DFT results

compound	space group	case	theory	remark	result	experimental value
AlB2 (aluminum boride)	P6/mmm	F replacing B (FB), substituted fraction x = 1/36	r2SCAN	-	N(E) within ~0.4 eV of E_F 0.116 states/eV per atom	-
ZrSn4S2Se8	P3m1	neutral Se vacancy (VSe) (site 1 of 8), relative to the pure elements, supercell of 45 atoms	HSE06+D3(BJ)	doubtful: it includes the strain energy of another functional's geometry	defect formation enthalpy ΔH_f 1.66 eV	-
tetragonal Cu2CdGeSe4	-	Ga replacing Ge (GaGe), substituted fraction x = 1/4	r2SCAN	-	substitutional energy -0.87 eV	-
InTeS	P21/c	(001) slab, 13.2 Å slab	MS-B86bl	doubtful: it includes the strain energy of another functional's geometry	surface energy per unit area 0.13 J m-2	-
LaGd2Al3F18 (lanthanum gadolinium aluminum fluoride)	Immm	-	PBEsol	doubtful	hole eff. mass (directional harmonic avg.) 5.819 m_0	-
SiGe	P-6m2	(0001) slab, 6.4-Å-thick slab passivated with hydrogen	HSE06@PBE	-	electron affinity 3.24 eV	-
Nb4SnSe8	F-43m	Sb substituting for Sn, 1 in 4	TM	doubtful: the moment doesn't fit the electron count, so bands are partly filled on this k-mesh	calculated E_gap (HOMO-LUMO) 0.000 eV	-
Sn5Ge4Si3	Cm	Bi substituting for Sn (next to 1 Ge and 3 Sn), 1 in 15	r2SCAN+rVV10+SOC	doubtful: it includes the strain energy of another functional's geometry	substitutional energy 0.76 eV	-
SrCaZr2O6 (strontium calcium zirconium oxide)	Pmn21	-	rigid-ion Morse (force field)	-	SrZrO3–CaZrO3 mixing energy (Pnma endmembers as reference) 12.66 meV atom⁻¹	-
Rh4NiSi2 (rhodium nickel silicide)	R-3m	neutral Si antisite on the Ni site (SiNi), relative to the pure elements, supercell of 28 atoms	r2SCAN	-	defect formation enthalpy ΔH_f -1.77 eV	-
Zr2CoSi2	C2/m	(010) surface, 3.8 Å film	r2SCAN	-	surface energy per unit area 2.45 J m-2	-
intermetallic Ca2IrRh3	R-3m	neutral Rh antisite on the Ir site (RhIr), 24 atoms/cell	revTPSS	-	N(E) within ~0.4 eV of E_F 1.002 states/eV per atom	-
MgZnC2N4	P2/m	-	LDA	doubtful	hole eff. mass (directional harmonic avg.) 0.757 m_0	-
In2Al3As4Sb	I-4m2	neutral Al-on-As antisite (site 1 of 2), 30-atom cell	HSE06	doubtful: the moment doesn't fit the electron count, so bands are partly filled on this k-mesh	calculated largest energy gap near the Fermi level 0.774 eV; calculated E_gap (HOMO-LUMO) 0.000 eV; net spin magnetisation per cell 0.750 Bohr magnetons; maximum site-projected spin moment 0.048 Bohr magnetons	-
Bi2SSeI2	Pm	sheet, 2 layers	r2SCAN+rVV10	-	effective mass of electrons 0.26 m_0	-
Eu2O2S	P-3m1	-	PBEsol	-	cell length a 3.840 Å; c 6.638 Å	a = 3.869, c = 6.646 Å (powder, XRD pattern fitting)
RhTeBr	P21/m	isolated sheet, 1 monolayer	EV93	doubtful	hole eff. mass (directional harmonic avg.) 0.883 m_0	-
AgCuAl2S4	I-42m	In substituting for Al, 1 in 8	PBEsol	-	calculated largest energy gap near the Fermi level 0.996 eV; calculated E_gap (HOMO-LUMO) 0.996 eV	-
TaRhP (tantalum rhodium phosphide)	Pnma	(001) slab, 7.1 Å slab	PBEsol	-	surface energy per unit area 2.44 J m-2	-
SnGe2 (tin germanide)	I-4m2	-	r2SCAN	-	N(E) within ~0.4 eV of E_F 0.047 states/eV per atom	-
intermetallic IrIn3	Cmcm	(001) slab, 8.7 Å slab	HSE06	-	N(E) within ~0.2 eV of E_F 0.394 states/eV per atom	-
MgCdO2 (magnesium cadmium oxide)	Pmmn	(100) slab, 9.4 Å slab	HSE06	-	mean nearest-neighbour (NN) spacing 2.074 Å; distance between the top and bottom atomic planes of the slab 7.812 Å; minimum interatomic distance 1.950 Å	-
AgAuAl2O4 (silver gold aluminum oxide)	P-6m2	(11-20) slab, 4.3 Å slab	mBEEF	-	ionization energy 4.65 eV	-
intermetallic Nb5Mo4	I4/mmm	-	SevenNet-l3i5 (machine-learned potential)	-	formation energy from the elements -0.10 eV atom⁻¹	-